1. BaPdF4 [P4/mbm], element: F: an NMR calculation (GIPAW in r2SCAN-L) ¹⁹F NMR shielding span (σ_33 − σ_11) 543 ppm
2. BaNiF6 [R-3m], element: F: an NMR calculation (GIPAW in r2SCAN-L) ¹⁹F NMR shielding span (σ_33 − σ_11) 33 ppm